Calculated properties

1. Ru6 cluster adsorbed on the clean (-111) surface of monoclinic ZrO2, lowest-energy structure found, unreacted with the surface: HSE06+D3(BJ)//r2SCAN+rVV10 (remark: the same calculation in r2SCAN+rVV10 missed its lab check; the program warned about an electronic state) binding energy per atom against free atoms (positive if bound) 3.67 eV, energy to split into adsorbed clusters of 4 and 2 atoms 2.05 eV
2. low-density a-InGaZnO4 (ρ = 5.53 g/cm³), Zn atom (bonded to 4 O; 2.86 Å from the defect) at interstitial H (charge -1; as H on metal; nearest metals Ga at 1.7 Å, Ga at 2.0 Å, Zn at 2.9 Å, Ga at 2.9 Å and Ga at 3.4 Å): HSE06 on r2SCAN geometries (remark: such values missed their lab check; a learned potential made the glass; usually not the lowest form at this charge; includes a lasting rearrangement of the glass; the sign means little, as η is near 1) quadrupole coupling C_Q of ⁶⁷Zn -12.4 MHz
3. amorphous In-Ga-Zn-O (In:Ga:Zn = 2:1:1), In atom (bonded to 6 O; 3.45 Å from the defect) at an O vacancy holding one H (charge -1; as H on metal; the missing O was bonded to 1 In, 1 Ga and 2 Zn; nearest metals In at 1.8 Å, Zn at 2.0 Å, Zn at 2.3 Å, Ga at 2.7 Å and Ga at 3.5 Å): DFT-r2SCAN (remark: such values missed their lab check, which had only other elements; a learned potential made the glass; it may ionize in a larger cell; metals trap two of the electrons, and in HSE06 such forms are almost never as stable as charge +1) quadrupole coupling C_Q of ¹¹⁵In -137 MHz, field-gradient asymmetry η 0.74
4. cubic Laves phase Mo2Hf: LAK (remark: not checked against measurements) ballistic conductance per area (across the (001) plane) 0.600 ×10¹⁵ S/m², ballistic conductance per area (across the (110) plane) 0.607 ×10¹⁵ S/m², ballistic conductance per area (across the (111) plane) 0.594 ×10¹⁵ S/m², ballistic conductance per area (mean over all planes) 0.606 ×10¹⁵ S/m²
5. CF2 adsorbed on α-quartz SiO2(0001) with 9.7 geminal silanols per nm², coverage 0.70 per nm², intact: HSE06-D3//r2SCAN+rVV10 (remark: the same calculation in r2SCAN+rVV10 missed its lab check; at best metastable, as a reacted form is lower in r2SCAN+rVV10) adsorption energy (negative if bound) -0.31 eV
6. amorphous In-Ga-Zn oxide (In:Ga:Zn = 1:1:2), O atom (neighbours Zn at 1.99 Å (which has 4 O), In at 2.09 Å (6 O), In at 2.10 Å (6 O), Zn at 2.11 Å (3 O); 2.53 Å from the defect) at interstitial H (charge -1; as H on metal; nearest metals Zn at 1.6 Å, Zn at 1.9 Å, Zn at 2.6 Å, Ga at 2.8 Å and Zn at 3.2 Å): LAK ΔSCF on r2SCAN geometries (remark: not checked against measurements; a learned potential made the glass; usually not the lowest form at this charge; without the cell's charged background, about 0.2 eV higher per unit of positive charge) core-level O 1s binding-energy shift (relative to its element's mean in the defect-free film) -0.25 eV
7. gaseous WO2, name: tungsten dioxide: ωB97M-V//ωB97X-D3(BJ) (remark: spin-contaminated) change in the cation's energy on relaxing from the neutral's geometry -0.07 eV, change in the anion's energy on relaxing from the neutral's geometry -0.16 eV
8. adsorbate layer of SiF on Mo5Si3(110) with Si termination, simulation cell of 1.01 nm² in the surface plane: rev-vdW-DF2 (remark: lies above a mixture of thinner and denser layers in rev-vdW-DF2) work function (6.0 per nm²) 5.80 eV, mean Bader charge per adsorbate (6.0 per nm²) -0.05 e
9. interstitial-site C at the 22° asymmetric boundary joining (10 -9 -1 7) and (5 -11 6 7) grain surfaces in Ru (hcp), position 1 in the MLIP stability order of 101 sites (most stable = 1), coverage of 0.84 solute atoms per nm²: PBEsol + Landauer transport (remark: the same calculation in r2SCAN missed its lab check on pure metals' clean boundaries; the solute changed the boundary's structure; may depend on the cell's size; may not be converged) specific resistance added to the clean boundary's -0.025 fΩ m², specific resistance 0.642 fΩ m², mean electron reflection probability (incident from the (10 -9 -1 7) grain) 49.8 %, mean electron reflection probability (incident from the (5 -11 6 7) grain) 51.0 %, Landauer conductance per area 0.7842 ×10¹⁵ S/m²
10. the reaction CH2NH2* → CHNH2* + H* on Cu(111): optB88-vdW//rev-vdW-DF2 (remark: not checked against measurements) reaction energy (each species adsorbed separately) 0.54 eV
11. beta-Ga2O3 (C2/m), vacancy of Ga, charge -2, spin 1/2, on the Ga site with 4 O at a mean 1.84 Å, about Cs symmetry, nucleus: O with 4 Ga at 1.87 to 2.10 Å, 2.72 Å from the atom with the most spin, mean of 2 alike: r2SCAN on HSE06 geometries (remark: the state is in doubt) quadrupole coupling eQVzz/h of ¹⁷O -2.18 MHz, net spin on the atom (in its Voronoi cell) 0.033 electrons
12. gaseous RuCl3(NH2)⁻, anion of: amidotrichlororuthenium: ωB97M-V//ωB97X-D3(BJ) (remark: a ground state's spin is unsure) ground-state spin multiplicity 4
13. pristine amorphous Al2O3, reaction MoCl5 → MoCl4* + Cl*, in-plane cell area 1.11 nm², pressure of the gas 10 Pa: transition-state theory on optB88-vdW//r2SCAN+rVV10 (remark: r2SCAN+rVV10 missed its lab check on sticking probabilities; an upper limit; no saddle was found; one patch of a glass that a learned potential made) log10 of the reaction probability per collision (250 °C) 0.0
14. Ir(EtCp)(chd) adsorbed on Ir(211), chd: 1,3-cyclohexadiene: detailed balance with unit sticking on RPBE//rev-vdW-DF2 (remark: the same calculation in rev-vdW-DF2 missed its lab check on binding energies) log10 of the desorption rate constant in s⁻¹ (200 °C) -1.3, log10 of the desorption rate constant in s⁻¹ (300 °C) 2.3, log10 of the desorption rate constant in s⁻¹ (400 °C) 4.8
15. CH3NC(CH3)N on Ru/Si-terminated RuSi(110) (CsCl prototype): rev-vdW-DF2 shortest bond from adsorbate N to surface Ru 2.11 Å, shortest bond from adsorbate N to surface Si 1.76 Å, longest C-N bond length within the adsorbate 1.44 Å, C-C bond length within the adsorbate 1.49 Å
16. Br-covered Al(111) at a coverage of 4.8 Br atoms/nm², starting from the clean surface, removal of one surface atom as AlBr3(g), lateral cell area of 0.83 nm²: rev-vdW-DF2//r2SCAN+rVV10 (remark: not checked against measurements; a rebuilt layer, which a real surface needn't reach; an upper bound) removal energy (at the easiest site found, with any ligands taken from the surface) 1.33 eV